Calculated properties

DFT-HSE06 predicts that substitutional lithium on the gallium site (LiGa) in gallium phosphide (charge -1, spin 1/2, about C3v symmetry, nucleus: Ga with 4 P at 2.36 to 2.37 Å, 4.39 Å from the atom with the most spin, mean of 3 alike) (remark: the isotropic part lacks core polarization) has a Fermi contact term for ⁶⁹Ga of -13.9 MHz and a dipolar hyperfine coupling T(⁶⁹Ga) (A∥ = A_iso + 2T) of -0.31 MHz.